At the RPBE on r2SCAN geometries level, amorphous Ru50Zr50 with one Ru atom replaced by Y (mean over sites) (remark: not checked against measurements; a learned potential made the glass; only 1 site gave a value; sites were chosen for an easy hop of the host's atom) shows a migration barrier into a neighboring Ru vacancy of 0.19 eV.